adsorbate-free Al(111), surface Al atom (bonded to 6 Al, and to N of the adsorbate; 0.7 Å above the adsorbate-free surface's top heavy atom) beside intact adsorbed SiMe2(NMe2)2, adsorbate coverage of 0.91 per nm²; PBEsol ΔSCF on r²SCAN+rVV10 geometries (remark: its lab check passed, but had no case like this); core-level Al 2p3/2 binding energy (from the Fermi level, calibrated to one measured line): 73.15 eV; core-level Al 2p3/2 binding-energy shift (relative to the substrate's own line): 0.51 eV
TaP (tantalum phosphide) (space group No. 109), freestanding 1.14 nm thick membrane with (001) surface orientation, made, 8 atomic planes, different top and bottom terminations (top: Ta), ordered array of 9 O adatoms per nm² on the upper surface; r²SCAN; density of states at the Fermi level (per atom of the conductor): 0.224 states/(eV atom)
bare Nb(110) substrate, ordered monolayer of the phosphonic acid C6H7O3P (R-PO(OH)2 → RPO3H* + ½ H2, R = phenyl); r²SCAN+rVV10 on rev-vdW-DF2 geometries (remark: not checked against measurements; a small difference, which magnifies errors; at one density or more, a packing that reacted further is lower, so the layer may not last); reaction energy per added molecule (on going from 4.34 to 5.21 per nm², negative if favourable): -0.4 eV
second intermediate in the aqueous oxidation of the Ge-Ge bond of GeH2(OH)-GeH3 (a cluster model of germanium) by H2O2 with HCl, 3 further explicit waters, etchant at 1 mol/L, its parts already together, multistep oxidation; at this point: adduct; B3LYP-D4/C-PCM; Ge-Ge distance (bond to the leaving group): 2.439 Å
aqueous oxidation of the Si-H bond of Si-H on the dimer of a nine-atom cage cut from Si(100) and capped with H (a cluster model of silicon) by peracetic acid with HF, microsolvated with 3 more H2O, 1 mol/L etchant, pre-formed etchant complex, alternative route, oxidation in several steps; ωB97M-V/C-PCM//B3LYP-D4 (remark: this method missed its lab check); Gibbs energy barrier at 25 °C (largest rise from the reactants or any minimum reached first): 146.1 kJ/mol
gaseous SnMe3(SMe), name: (methanethiolato)trimethyltin; G0W0@ωB97X-D3(BJ)//ωB97X-D3(BJ) (remark: not checked against measurements); binding energy of occupied level 2 (counted from the highest, with levels of like energy grouped): 9.8 eV; binding energy of occupied level 3 (counted from the highest, with levels of like energy grouped): 10.4 eV; binding energy of occupied level 4 (counted from the highest, with levels of like energy grouped): 12.3 eV; binding energy of occupied level 5 (counted from the highest, with levels of like energy grouped): 14.0 eV; binding energy of occupied level 6 (counted from the highest, with levels of like energy grouped): 14.3 eV; binding energy of occupied level 7 (counted from the highest, with levels of like energy grouped): 14.7 eV
zircon-type hafnium silicate, Y-H pair (Y_{Hf}–Hᵢ), lowest-energy structure taken separately for each charge; HSE (remark: not checked against measurements); relaxation volume (charge 0): 9.7 Å³; slope of the formation energy with tensile biaxial strain in the (001) plane (charge 0): -186 meV/%; slope of the formation energy with tensile strain under uniaxial stress along [100] (charge 0, minimum over orientations): -111 meV/%; slope of the formation energy with tensile strain under uniaxial stress along [100] (charge 0, maximum over orientations): -66 meV/%
gaseous ZrCl(NH2), name: amidochlorozirconium; G0W0@ωB97X-D3(BJ)//ωB97X-D3(BJ) (remark: not checked against measurements; a ground state's spin is unsure); binding energy of occupied level 1 (counted from the highest, with levels of like energy grouped): 6.8 eV; binding energy of occupied level 2 (counted from the highest, with levels of like energy grouped): 7.1 eV; binding energy of occupied level 3 (counted from the highest, with levels of like energy grouped): 10.1 eV; binding energy of occupied level 4 (counted from the highest, with levels of like energy grouped): 11.4 eV; binding energy of occupied level 5 (counted from the highest, with levels of like energy grouped): 12.0 eV; binding energy of occupied level 6 (counted from the highest, with levels of like energy grouped): 13.4 eV
reaction Pt(MeCp)(CH3)3(g) + 3/8 CH3OH(g) → Pt(s) + cyclo[C(CH2)CHCHCHCH](g) + 3/2 C2H2(g) + 3/8 CO(g) + 17/4 H2(g); rev-vdW-DF2 (remark: this method missed its lab check, putting depositions too far uphill); electronic reaction energy: 5.40 eV; reaction free energy with each gas at 1 bar (200 °C): 0.90 eV; reaction free energy with each gas at 1 bar (300 °C): 0.17 eV; reaction free energy with each gas at 1 bar (400 °C): -0.58 eV
amorphous phase of In-Ga-Zn-O with 2:1:3 cation stoichiometry, Zn atom (bonded to 6 O; 2.87 Å from the defect) at interstitial H (charge +1; as a hydroxyl; nearest metals Ga at 2.5 Å, In at 2.5 Å, Ga at 2.8 Å, Zn at 2.9 Å and In at 2.9 Å); r²SCAN (remark: such values missed their lab check; a learned potential made the glass); quadrupole coupling C_Q of ⁶⁷Zn: -12.6 MHz; field-gradient asymmetry η: 0.36
amorphous In-Ga-Zn oxide (In:Ga:Zn = 1:3:2), O atom (bonded to 2 Ga and 1 Zn; 3.19 Å from the defect) at an O vacancy (charge 0; the missing O was bonded to 1 In and 2 Ga; nearest metals Ga at 1.8 Å, In at 1.8 Å, Ga at 2.8 Å, Ga at 3.3 Å and Zn at 3.3 Å); HSE06 on r²SCAN geometries (remark: such values missed their lab check; a learned potential made the glass; the sign means little, as η is near 1); quadrupole coupling C_Q of ¹⁷O: -3.91 MHz
reaction 3 Ni(CH2CHCH2)2(g) + AlCl3(g) + 9/2 H2(g) → Ni3Al(s) + 6 CH3CHCH2(g) + 3 HCl(g); rev-vdW-DF2 (remark: this method missed its lab check, putting depositions too far uphill); electronic reaction energy: -3.69 eV; reaction free energy with each gas at 1 bar (200 °C): -4.20 eV; reaction free energy with each gas at 1 bar (300 °C): -4.43 eV; reaction free energy with each gas at 1 bar (400 °C): -4.64 eV
reaction Mo((CH3)3CN)2Cl2* → Mo((CH3)3CN)2Cl* + Cl* on Mo(110) precovered with 5.7 CH3 per nm², in-plane cell area 1.75 nm²; optB88-vdW//rev-vdW-DF2 (remark: the same calculation in rev-vdW-DF2 missed its lab check on clean surfaces' barriers; a ligand has nearly left the adsorbed molecule; the saddle has no imaginary mode on a rigid slab); activation barrier from the adsorbed reactant: 0.22 eV
polar orthorhombic (Pca21) HfO₂ with La on 6.25% of the cation sites and compensating vacancies on 1.56% of the O sites, (111) film, 0% biaxial strain, Hf₃₀La₂O₆₃ SQS cell, homogeneous polarization switching with polar and spacer layers interchanged; GGA-PBEsol (remark: the same calculation in r2SCAN+rVV10 missed its lab check; another path to the same state is lower; real films switch at far lower fields); intrinsic coercive field from the path's steepest slope (forward): 14.1 MV/cm; intrinsic coercive field from the path's steepest slope (backward): 7.0 MV/cm
adsorbate-free Ru(0001), C atom (bonded to H, 2 C and Co; C-C 1.46 Å, C-Co 2.11 Å) of intact adsorbed CoCp2, adsorbate coverage of 0.99 per nm²; r²SCAN ΔSCF on r²SCAN+rVV10 geometries (remark: not checked against measurements; may be in another magnetic state); core-level C 1s binding-energy shift (relative to C bonded to 4 H in gaseous CH4, after adding the adsorbate-free surface's work function): -1.04 eV; initial-state part of the C 1s shift (relative to C bonded to 4 H in gaseous CH4, after adding the adsorbate-free surface's work function): 3.81 eV; final-state (screening) part of the C 1s shift (relative to C bonded to 4 H in gaseous CH4, after adding the adsorbate-free surface's work function): -4.85 eV
InGaZnO₄ (IGZO) (space group No. 10), W substituting for Ga (W_{Ga}), Ga and Zn ordered in rows, charge +2, spin 1/2, about Cs symmetry, nucleus: Ga with 4 O at 1.87 to 1.92 Å, 3.26 Å from the atom with the most spin; r²SCAN on HSE06 geometries (remark: sensitive to the k-mesh; the isotropic part lacks core polarization; in a test radical the isotropic part was over 25% off the all-electron value); isotropic ⁶⁹Ga hyperfine coupling a: 258 MHz; axial ⁶⁹Ga hyperfine coupling b (A∥ = a + 2b): 4.57 MHz